r²SCAN run on rhombohedral Pt12Te15I (space group R3m, #160) finished: mean density of states in a window of roughly ±0.4 eV centred on EF = 0.339 states/eV per atom
HSE06 run on orthorhombic Ru2AlP (100) (space group Cmcm, #63), film thickness 7.7 Å (remark: doubtful) finished: mean density of states in a window of roughly ±0.2 eV centred on EF = 0.225 states/eV per atom
PBEsol run on Mg2Zn3S5 (space group Imm2), (100) surface, 7.7 Å film finished: E_vac − E_VBM = 6.2 eV
HSE06 run on TaWMo2, (010) slab, ~9 Å thick, indexed on the ordered crystal's axes, outermost Mo replaced by Nb finished: calculated bandgap = 0.0 eV
HSE06 run on MoO2Cl2 (space group Pmc21), sheet, 1 layer finished: calculated lowest direct bandgap = 3.375 eV
BEEF-vdW run on tetragonal Co2Cu2Al (001) (space group I4/mmm, #139), film thickness 14.2 Å finished: mean density of states in a window of roughly ±0.2 eV centred on EF = 1.050 states/eV per atom, spin polarization P close to the Fermi level = -66.94 %, max. atomic spin moment ms = 0.827 Bohr magnetons
HSE06 run on tetragonal LaPd2SbP (100) (space group P4/nmm, #129), film thickness 8.9 Å (remark: doubtful: it includes the strain energy of another functional's geometry) finished: surface energy = 1.0 J/m2
PBEsol run on beta-ZrMo2O8, Ta-for-Mo substitution, 1 of 8 replaced finished: substitution energy = -0.4 eV